Calculated properties

* ZnSe(100) [F-43m] on top of ZnSnAs2(100) [I-42d], fit 3: DFT-HSE06 (remark: not checked against measurements) E_v(ZnSe) - E_v(ZnSnAs2) -0.64 eV, E_c(ZnSe) - E_c(ZnSnAs2) 1.04 eV
* Fe(110)/Co2Si-structured Ni2Si(101) stack: r2SCAN+rVV10 interface separation energy 4.48 J/m², metal–substrate work of adhesion W_a (not exceeding 2σ_metal) 4.48 J/m², Young's contact angle 55 deg, vertical distance across the interface 1.78 Å
* Cr(110) [Im-3m]/As2O5(100) [P212121] stack: r2SCAN+rVV10 shortest interatomic distance across the interface 1.83 Å, interface dipole potential -1.32 eV
* Ni3Sn4(001) [C2/m]/Mg3P2(100) [Ia-3] stack: r2SCAN+rVV10 shortest interatomic distance across the interface 2.21 Å, interface dipole potential 0.29 eV
* Sn substituting for Si at the β-Si3N4/Si(111) interface, 0.49×10¹⁴ per cm²: DFT-r2SCAN (remark: a nearly equal site gives another shift; an idealized interface; this method failed its lab check) interfacial segregation energy (Si bulk reference) -0.42 eV, segregation energy E_seg from the β-Si3N4 bulk to the interface -3.85 eV, electron potential energy step due to the dopant, Si3N4 side minus Si side -0.01 eV
* Hf3Si2(100) [P4/mbm]/LaVO4(001) [P21/c] stack: r2SCAN+rVV10 (remark: this method failed a lab check: work of separation) work of separation per unit area 2.36 J/m²
* VH2/3C-SiC(110) Schottky junction: r2SCAN with HSE06 band edges (remark: this method failed its lab check) electron barrier height 0.33 eV, hole barrier height 1.89 eV
* Cu3Au(111) on TiN(110) (rock salt structure): r2SCAN+rVV10 interface separation energy 2.65 J/m², metal–substrate work of adhesion W_a (not exceeding 2σ_metal) 2.65 J/m², Young's contact angle 51 deg, vertical distance across the interface 2.14 Å